{"compound": "Co4Cu", "system": "(110) film, about 12 Å thick ({210} on the underlying cubic axes)", "method": "r²SCAN", "net magnetic moment μ [μB per atom]": 1.49}